First-principles data

trigonal SrTaAsO6 in P312 was studied in r²SCAN, where its density-of-states mass of conduction electrons equals 0.74 m_0, its conduction band effective density of states N_c at room temperature equals 1.6e+19 cm^-3, its CB1–CB2 separation equals 2.20 eV, its effective mass of a hole (m*_h) equals 8.2 m_0, its effective hole mass for density of states calculations equals 15 m_0 and its effective density of states in the valence band at room temperature equals 1.4e+21 cm^-3.
Within r²SCAN, FeCu3 in P4/mmm is found to have a spectral extent of optical hyperbolicity of 0.00 eV and a mean interband ε″ (800–2500 nm) of 54.
Within HSE06, Ba4GdPt3O12 in C2/m is found to have a calculated band gap in one spin channel of 3.88 eV.
Within r²SCAN, hexagonal GdAuIn in P-62m is found to have a gadolinium 5d density of states at the Fermi energy per eV per gadolinium atom of 0.54, a gadolinium 4f density of states at the Fermi energy per eV per gadolinium atom of 0.029, a gold 5d density of states at the Fermi energy per eV per gold atom of 0.053, an indium 5s density of states at the Fermi energy per eV per indium atom of 0.021 and an indium 5p density of states at the Fermi energy per eV per indium atom of 0.29.
Within r2SCAN+rVV10, monoclinic LiUI4Br2 in C2/m is found to have a calculated bandgap of 1.2 eV.
Within r²SCAN, Sc5MgPd6 in Immm is found to have an avg. Bader vol. (Sc) of 10.7 Å3, an avg. Bader vol. (Mg) of 6.1 Å3 and an avg. Bader vol. (Pd) of 25.2 Å3.
monoclinic C4H8N6O2 in P2_1/c was studied in r2SCAN+SOC, where its r2SCAN band gap with spin-orbit coupling equals 4.68 eV.
Within r²SCAN, monoclinic EuOsGeSi in P2_1/m is found to have a Eu-projected spin moment magnitude from a calculation with spin-orbit coupling of 6.63 μB.
monoclinic LaIn2AlSe6 in C2/c was studied in r2SCAN+rVV10, where its energy above hull (E_hull) equals 103 meV atom⁻¹, its cohesive energy (E_coh) equals 4.03 eV/atom and its D_calc equals 5.10 g/cm^3.
tetragonal Ca2Zn4Ga3Sn in P-4m2 was studied in r²SCAN, where its reflectance at 450 nm equals 57 %, its reflectance at 550 nm equals 58 %, its reflectance at 633 nm equals 57 % and its reflectance at 650 nm equals 58 %.
Within r²SCAN, tetragonal TaPd3Pt4 in I4/mmm is found to have a formation energy of -0.4 eV/atom.
Within r2SCAN+U+rVV10, KCo2MnCl8 in R-3 is found to have a volume per atom of 24 Å³ per atom.